Calculated properties

DFT (LDA) predicts that Ge3Ga2Se3Te3 (space group #160) has a density of states N(E) averaged over approximately E_F ± 0.4 eV of 0.214 states/eV per atom.
hybrid DFT (HSE06) predicts that Hf3Ta4TiSi4 (hafnium tantalum titanium silicide) (space group #38) (-1% biaxial strain in the (001) plane) has a density of states N(E) averaged over approximately E_F ± 0.4 eV of 0.415 states/eV per atom, a strain energy per atom of 4.092 meV per atom and an average in-plane normal stress (+ tensile, − compressive) of -4.005 GPa.
GAM gives NpH3 (space group P-3m1) (+1.2% biaxial strain in the (0001) plane) (remark: doubtful: the average over energy may be far from the value at the Fermi level itself, and can even change the other way) a density of states N(E) averaged over approximately E_F ± 0.4 eV of 0.990 states/eV per atom.
DFT (r2SCAN) predicts that ZrIrAs (zirconium iridium arsenide) (space group #129) has a density of states N(E) averaged over approximately E_F ± 0.4 eV of 0.560 states/eV per atom and an energy difference ΔE with respect to the F-43m ordered configuration of 473.6 meV per atom.
DFT-PBEsol predicts that IrRuRh4Ni2Al8 (space group #44) has a density of states N(E) averaged over approximately E_F ± 0.4 eV of 0.381 states/eV per atom.
DFT (LDA) gives Mg2MoSe5 (space group Cmcm) (at 15 GPa) a density of states N(E) averaged over approximately E_F ± 0.4 eV of 0.497 states/eV per atom.
DFT (LDA) predicts that WFeB2 (tungsten iron boride) (space group #62) (+2% uniaxial strain along [001]) has a density of states N(E) averaged over approximately E_F ± 0.4 eV of 0.509 states/eV per atom.
DFT (r2SCAN) gives BaSrCdLaTe4 (space group #10) (remark: doubtful: the average over energy may be far from the value at the Fermi level itself, and can even change the other way) a density of states N(E) averaged over approximately E_F ± 0.4 eV of 0.451 states/eV per atom.
GAM gives Ti2MnCdC (titanium manganese cadmium carbide) (space group #123) (remark: doubtful: a missing or small moment may come from starting with too little spin, or none) a density of states N(E) averaged over approximately E_F ± 0.4 eV of 0.805 states/eV per atom.
hybrid DFT (HSE06) gives VNiSi (space group Pnma) a density of states N(E) averaged over approximately E_F ± 0.4 eV of 0.464 states/eV per atom, a VRH shear modulus G of 91.64 GPa, a polycrystalline Young's modulus (Hill) of 240.8 GPa, a polycrystalline Poisson's ratio ν (Hill average) of 0.314, an isotropic aggregate V_P of 7.241 km s⁻¹ and a speed of sound (shear waves, polycrystal) of 3.773 km s⁻¹.
DFT (r2SCAN) predicts that CrRhNi6 (space group P4/mmm) has a density of states N(E) averaged over approximately E_F ± 0.4 eV of 1.162 states/eV per atom, a degree of spin polarisation around E_F of -40.23 % and a max. atomic spin moment m_s of 2.984 μ_B.
PBEsol+SOC gives intermetallic FePdPt2Ni4 (space group #115) (at 12 GPa) a density of states N(E) averaged over approximately E_F ± 0.4 eV of 1.211 states/eV per atom, a max. atomic spin moment m_s of 2.791 μ_B and a maximum absolute local orbital moment of 0.071 μ_B.
DFT (r2SCAN) gives Zr2Ti2Ru3N7 (zirconium titanium ruthenium nitride) (space group #160) a density of states N(E) averaged over approximately E_F ± 0.4 eV of 0.285 states/eV per atom.
hybrid DFT (HSE06) predicts that Mo3InC2 (molybdenum indium carbide) (space group #194) has a density of states N(E) averaged over approximately E_F ± 0.4 eV of 0.562 states/eV per atom.
WC predicts that intermetallic Pd3In7 (space group #229) (+2.4% uniaxial strain along [001]) (remark: doubtful) has a density of states N(E) averaged over approximately E_F ± 0.4 eV of 0.299 states/eV per atom.
DFT-PBEsol gives Ti3Ru4Ge4 (titanium ruthenium germanide) (space group #71) (on the lattice of Hf3Ru4Ge4) a density of states N(E) averaged over approximately E_F ± 0.4 eV of 0.859 states/eV per atom.
DFT-PBEsol predicts that Y5Mo2O12 (yttrium molybdenum oxide) (space group #12) has a density of states N(E) averaged over approximately E_F ± 0.4 eV of 0.167 states/eV per atom, a degree of spin polarisation around E_F of 25.09 % and a max. atomic spin moment m_s of 0.185 μ_B.
BEEF-vdW gives CrV2S4 (chromium vanadium sulfide) (space group #2) a density of states N(E) averaged over approximately E_F ± 0.4 eV of 0.544 states/eV per atom and a max. atomic spin moment m_s of 2.381 μ_B.
hybrid DFT (HSE06) gives Sn3Hg3Se5Te (space group #99) a density of states N(E) averaged over approximately E_F ± 0.4 eV of 0.225 states/eV per atom.
DFT-PBEsol predicts that intermetallic Pd9InSn2 (space group #123) (on the lattice of Ni9InSn2) has a density of states N(E) averaged over approximately E_F ± 0.4 eV of 0.465 states/eV per atom.
optB88-vdW predicts that MnP2 (manganese phosphide) (space group #191) (remark: not the ground state; doubtful: this method may have relaxed the cell to another structure than the given one) has a density of states N(E) averaged over approximately E_F ± 0.4 eV of 0.775 states/eV per atom, a degree of spin polarisation around E_F of -8.37 % and a max. atomic spin moment m_s of 3.974 μ_B.
OFR2 gives CoPtZrSi2 (space group F222) a density of states N(E) averaged over approximately E_F ± 0.4 eV of 0.588 states/eV per atom.
DFT (r2SCAN) predicts that intermetallic Nb8AlCo3Mo4 (space group #221) has a density of states N(E) averaged over approximately E_F ± 0.4 eV of 0.674 states/eV per atom, a degree of spin polarisation around E_F of 19.91 % and a max. atomic spin moment m_s of 1.491 μ_B.
rev-vdW-DF2 predicts that HfSn3Se8 (hafnium tin selenide) (space group #164) (on the lattice of VSn3Se8) has a density of states N(E) averaged over approximately E_F ± 0.4 eV of 0.260 states/eV per atom.
HSE12 gives Lu6O3N2 (space group C2/m) (+1.5% biaxial strain in the (100) plane, other dimensions held) a density of states N(E) averaged over approximately E_F ± 0.4 eV of 0.278 states/eV per atom.
DFT (r2SCAN) gives Cu3AsS4 (space group #25) a density of states N(E) averaged over approximately E_F ± 0.4 eV of 0.477 states/eV per atom and an energy difference ΔE with respect to the I-42m ordered configuration of 81.19 meV per atom.
MS1 gives AuSnSb (space group P213) a density of states N(E) averaged over approximately E_F ± 0.4 eV of 0.397 states/eV per atom.
DFT (r2SCAN) predicts that Mn5Ga2Ge (manganese gallium germanide) (space group #119) (+2% biaxial strain in the (001) plane) (remark: not the ground state) has a density of states N(E) averaged over approximately E_F ± 0.4 eV of 0.704 states/eV per atom, a max. atomic spin moment m_s of 3.894 μ_B, a strain energy per atom of 3.150 meV per atom and an average in-plane normal stress (+ tensile, − compressive) of 1.821 GPa.
HISS predicts that Nb5Si3 (space group I4/mcm) (+1.5% uniaxial strain along [100]) has a density of states N(E) averaged over approximately E_F ± 0.4 eV of 0.314 states/eV per atom.
DFT-PBEsol gives K2CoTe2 (potassium cobalt telluride) (space group #72) (spins ferromagnetic) a density of states N(E) averaged over approximately E_F ± 0.4 eV of 0.780 states/eV per atom, a degree of spin polarisation around E_F of -53.97 % and a max. atomic spin moment m_s of 1.979 μ_B.
DFT (LDA) gives Ir2ZnAl (space group P4/mmm) (remark: doubtful) a density of states N(E) averaged over approximately E_F ± 0.4 eV of 0.322 states/eV per atom.
DFT-PBEsol gives ScAu4As2 (scandium gold arsenide) (space group #136) (on the lattice of ScCu4As2) a density of states N(E) averaged over approximately E_F ± 0.4 eV of 0.292 states/eV per atom.